Computed values

Task: estimate the r²SCAN result for Pd2Ag8Au (C2/m).
Answer: lightness (L*) 84, colour parameter a* 2, b* coordinate in CIELAB colour space 8 and CIELAB chroma C* 8

Q: What does r²SCAN give for Mn2Pd4AlSn (R-3m)?
A: The lightness (L*) is 73, the colour parameter a* is 8, the b* coordinate in CIELAB colour space is 11 and the CIELAB chroma C* is 13.

Task: estimate the r²SCAN+rVV10 result for Sc4Bi2AsTe (P2/m).
Answer: lightness (L*) 70, colour parameter a* -1, b* coordinate in CIELAB colour space -5 and CIELAB chroma C* 5

Task: estimate the r²SCAN result for PrZn11 (I41/amd).
Answer: lightness (L*) 86, colour parameter a* -2, b* coordinate in CIELAB colour space -2 and CIELAB chroma C* 3

Task: estimate the r²SCAN result for Ti5Mn4Ag (P4/mmm).
Answer: lightness (L*) 78, colour parameter a* -1, b* coordinate in CIELAB colour space 2 and CIELAB chroma C* 3

Q: What does r²SCAN give for Mg6NiCu5 (Immm)?
A: The lightness (L*) is 90, the colour parameter a* is -4, the b* coordinate in CIELAB colour space is 0.00 and the CIELAB chroma C* is 4.

Q: What does r²SCAN give for Ca5Si7 (P-62m)?
A: The lightness (L*) is 68, the colour parameter a* is 0.00, the b* coordinate in CIELAB colour space is -6 and the CIELAB chroma C* is 6.

Q: What does r²SCAN+rVV10 give for CaZrSb (P4/nmm)?
A: The lightness (L*) is 66, the colour parameter a* is -3, the b* coordinate in CIELAB colour space is -5 and the CIELAB chroma C* is 5.

Task: estimate the r²SCAN result for ScIr4Zn8 (I4/mmm).
Answer: lightness (L*) 68, colour parameter a* 9, b* coordinate in CIELAB colour space -4 and CIELAB chroma C* 10

Q: What does r²SCAN give for CaPt2GeSi (P4/nmm)?
A: The lightness (L*) is 80, the colour parameter a* is -2, the b* coordinate in CIELAB colour space is 12 and the CIELAB chroma C* is 12.

Q: What does r²SCAN give for MgInGa (Amm2)?
A: The lightness (L*) is 94, the colour parameter a* is 1, the b* coordinate in CIELAB colour space is 0.00 and the CIELAB chroma C* is 1.

Task: estimate the r²SCAN+rVV10 result for Ba2RuIrGe2 (P-4m2).
Answer: lightness (L*) 66, colour parameter a* 2, b* coordinate in CIELAB colour space -4 and CIELAB chroma C* 4

Task: estimate the r²SCAN result for CaLa3Ni8 (R3m).
Answer: lightness (L*) 78, colour parameter a* 1, b* coordinate in CIELAB colour space -2 and CIELAB chroma C* 3

Q: What does r²SCAN give for TiNbMoRh (P4mm)?
A: The lightness (L*) is 84, the colour parameter a* is 0.00, the b* coordinate in CIELAB colour space is 6 and the CIELAB chroma C* is 6.

Task: estimate the r²SCAN result for Y2Ru5InSi2 (P4/mbm).
Answer: lightness (L*) 72, colour parameter a* 0.00, b* coordinate in CIELAB colour space -4 and CIELAB chroma C* 4

Q: What does r²SCAN+rVV10 give for Sr2SnBi2 (P4/mbm)?
A: The lightness (L*) is 73, the colour parameter a* is -1, the b* coordinate in CIELAB colour space is 2 and the CIELAB chroma C* is 3.

Q: What does r²SCAN+U give for Sr2NiO3Cl (P4/nmm)?
A: The lightness (L*) is 43, the colour parameter a* is -8, the b* coordinate in CIELAB colour space is 4 and the CIELAB chroma C* is 9.

Task: estimate the r²SCAN result for HfPd14In (P4/mmm).
Answer: lightness (L*) 81, colour parameter a* 2, b* coordinate in CIELAB colour space 2 and CIELAB chroma C* 3

Q: What does r²SCAN give for Y4AuPSe2 (P2/m)?
A: The lightness (L*) is 58, the colour parameter a* is 1, the b* coordinate in CIELAB colour space is -5 and the CIELAB chroma C* is 5.

Task: estimate the r²SCAN result for ScMgPt2 (Cmmm).
Answer: lightness (L*) 84, colour parameter a* -1, b* coordinate in CIELAB colour space 13 and CIELAB chroma C* 13

Q: What does r²SCAN+rVV10 give for SrNb3Se6 (P63/mcm)?
A: The lightness (L*) is 68, the colour parameter a* is -3, the b* coordinate in CIELAB colour space is 1 and the CIELAB chroma C* is 3.

Task: estimate the r²SCAN result for MgPd6As4 (P-6m2).
Answer: lightness (L*) 77, colour parameter a* 1, b* coordinate in CIELAB colour space 8 and CIELAB chroma C* 8

Q: What does r²SCAN give for Ac2TlIn (Fm-3m)?
A: The lightness (L*) is 85, the colour parameter a* is 3, the b* coordinate in CIELAB colour space is 0.00 and the CIELAB chroma C* is 3.

Task: estimate the r²SCAN result for CaZn2Al2 (P4/nmm).
Answer: lightness (L*) 80, colour parameter a* -3, b* coordinate in CIELAB colour space 2 and CIELAB chroma C* 3